First-principles data

We ran DD-PBE0 on HSE06 geometries on Au_Mg in MgO (magnesia) (charge 0, spin 1/2, about D4h symmetry, nucleus: Mg with 6 O at 2.04 to 2.11 Å, 4.24 Å from the atom with the most spin, mean of 4 alike) and found that its e²qQ/h for ²⁵Mg is -1.52 MHz and its ∫(ρ↑ − ρ↓) dV over the atom's Voronoi cell is 0.007 electrons.

We ran r²SCAN with HSE06 band edges on N_i in hafnon (hafnium orthosilicate) (using elemental reference phases for the atomic chemical potentials) (remark: a lower state may be missing; not checked against measurements) and found that its formation energy (EF = Eg/2) is 5.01 eV and its favored charge state for the Fermi level at the gap center is -1 e.

We ran HSE06 on a vacancy of B in h-BN [P63/mmc] (at the measured lattice, charge 0, spin 1/2, about C2v symmetry, nucleus: N with 2 B at 1.40 to 1.41 Å, with the most spin, mean of 2 alike) (remark: may be spin-contaminated) and found that its p-orbital spin population in the atom's PAW sphere is 0.548 electrons.

When Ni(CH2CHCH2)2* dissociation to Ni(CH2CHCH2)(CH2CHCH)* + H* on the (111) face of Si-terminated NiSi2 carrying 5.2 CH2CHCH2 per nm² (periodic surface cell of 1.15 square nanometres) is calculated with optB88-vdW//rev-vdW-DF2 (remark: the same calculation in rev-vdW-DF2 missed its lab check on clean surfaces' barriers; the surface itself rearranges; it may split as it lands; the layer has a lower arrangement that the search missed; the layer rearranges into a higher form than its reference, and a lower one may exist; the search may have missed a lower arrangement of the layer), the activation energy (Ea) relative to the adsorbed reactant state is 1.88 eV.

We ran r²SCAN+rVV10 on the reaction Sn* + 4 F* + 2 Hdmae(g) → Sn vacancy + SnF2(dmae)2(g) + 2 HF(g) (dmae = 2-dimethylaminoethoxide) at a top Sn atom (originally bonded to 5 O and 1 F) on fluorinated rutile SnO2(110) (9.3 F/nm²) (in-plane supercell area: 1.29 nm2) (remark: this method missed its lab check on which materials etch; sensitive to the slab's thickness) and found that its energy of the overall reaction per atom removed is 4.61 eV.

We ran r2SCAN on an O atom (neighbours Ga at 1.88 Å (which has 4 O), Ga at 1.89 Å (4 O), Ga at 1.98 Å (4 O); 2.21 Å from the defect) at an O vacancy (charge +2; the missing O was bonded to 1 In and 2 Ga; nearest metals Ga at 2.1 Å, Ga at 2.4 Å, In at 2.5 Å, Ga at 3.6 Å and Ga at 3.6 Å) in amorphous In-Ga-O with In:Ga = 1:5 (remark: such values missed their lab check; a learned potential made the glass; includes a lasting rearrangement of the glass) and found that its oxygen-17 quadrupolar coupling C_Q is 7.07 MHz and its asymmetry parameter of the nuclear quadrupole interaction is 0.42.

When the SnCl2 + SiH2Cl2 → SnHCl + SiHCl3 TS (ligand exchange, gas phase) (singlet reaction channel) is calculated with ωB97X-D3(BJ), the distance between the Sn and Cl atoms of the bond being broken is 2.57 Å, the Mayer bond order (MBO) of the Sn–Cl bond being broken is 0.52, the distance between the Si and H atoms of the bond being broken is 1.61 Å, the Mayer bond order (MBO) of the Si–H bond being broken is 0.56, the interatomic distance R(Sn-H) of the incipient bond is 1.93 Å and the MBO of the forming Sn–H bond is 0.37.

We ran HSE06 on Al_Y–Si_Y in C-type yttria (charge 0, spin 1/2, on the Y site with 6 O at a mean 2.28 Å and the Y site with 6 O at a mean 2.28 Å, about C1 symmetry, nucleus: Al with 5 O at 1.84 to 2.08 Å, part of the defect, 5.55 Å from the atom with the most spin) (remark: this charge is never the stable one; the sign means little, as η is near 1) and found that its aluminum-27 nuclear quadrupole coupling eQV_zz/h is -8.94 MHz and its nuclear quadrupole coupling asymmetry η is 0.91.

When La_Zr–Si_Hf in HfZrO4 (HZO) [No. 7] (polar orthorhombic phase, Hf and Zr in alternate (001) planes, charge -1, C1 symmetry, local vibrational mode: the 2nd highest of 3) is calculated with RPBE at r²SCAN's lattice (remark: its lab check passed, but had no case like this; may lie within the host's longitudinal optical band), the harmonic wavenumber ν̃ is 805 1/cm.

When the second transition state in the aqueous cleavage of the Si-Si bond of SiF3-Si(GeH3)3 (a cluster model of SiGe) by water (3 further explicit waters, in pure water, associative path; at this point: Si-Si breaks) is calculated with ωB97M-V/SMD//B3LYP-D4, the Wiberg index of the scissile Si–Si bond to the leaving group is 0.20, the IAO net charge q(Si) of the central atom is 2.03 e and the partial charge on the leaving silicon from intrinsic atomic orbital analysis is -0.38 e.

We ran TASK on r²SCAN geometries on Zn2SnO4 (P4122) with Cl on 3.12% of the O sites (1.5×10²¹ cm⁻³) (periodic array of neutral dopants, site beside 3 Zn and 1 Sn, at the undoped r2SCAN lattice, site symmetry 1, no spin-orbit coupling) (remark: not checked against measurements) and found that its Fermi energy measured from the bottom of the conduction band in the dopant-free host with as many added electrons and a uniform neutralizing background is 1.301 eV.

We ran ωB97X-D3(BJ) on the oxidative addition Mo(CH2CHCHCH2)2(g) + HCl(g) → MoH(CH2CHCHCH2)2Cl(g) (remark: a species has a lower, rearranged form) and found that its chlorine–hydrogen distance across the broken bond in the product is 3.05 Å, its Mayer bond order of the broken Cl-H bond in the product is 0.00, its new Mo–Cl bond length in the product is 2.38 Å, its Mo–Cl Mayer bond order in the product (new bond) is 0.94, its new Mo–H bond length in the product is 1.66 Å and its Mo–H Mayer bond order in the product (new bond) is 0.87.

We ran HISS on a Si dangling bond (backed by two O and one Si) with added CH3 near the interface of SiO2 on Si(001) (model 2) (0.9 Å into the amorphous SiO2 from interface 1) (remark: one site in one model; shallow levels aren't counted; a lower structure may be missing; its depth differs with its charge) and found that its q for all EF within the Si band gap is 0.00 e.

When an O atom (bonded to 2 In and 1 Ga at 1.84 to 2.14 Å) in amorphous In-Ga-Zn oxide (In:Ga:Zn = 3:2:1) (defect-free, quenched sample 6) is calculated with LAK on r²SCAN geometries (remark: such values missed their lab check; a learned potential made the glass), the oxygen-17 quadrupolar coupling C_Q is 5.17 MHz.

We ran HSE06 on Ga_Si in 3C-silicon carbide [No. 216] (3C polytype, charge 0, spin 1/2, about C3v symmetry, nucleus: C with 3 Si at 1.86 Å and 1 Ga at 2.11 Å, with the most spin) and found that its isotropic HFCC for ¹³C is 26.4 MHz, its dipolar part of the ¹³C hyperfine interaction, (A∥ − A_iso)/2 is 31.5 MHz, its ∫(ρ↑ − ρ↓) dV over the atom's Voronoi cell is 0.324 electrons, its l = 0 projected spin population in the atom's PAW sphere is 0.010 electrons and its p-orbital spin population in the atom's PAW sphere is 0.178 electrons.

When the band of the Ge-H stretch of GeH bonded to Ge and two Si (one mode per cell) at the reacting site after the step SiHCl3(g) → SiCl3* + H* (at the two atoms of one dimer (bare Ge and bare Ge)) on clean, 2×1-reconstructed (001) face of silicon (slab model with a cell area of 2.4 nm²) is calculated with PBEsol (remark: the product may have lower forms), the mean internuclear distance r of the bonds taking part in the stretch is 1.547 Å.